Simulation summary

crystal & symmetry & functional & work function φ [eV] \\
\hline
(001) La13Ga12 surface & Immm, #71 & r2SCAN+rVV10 & 2.7 \\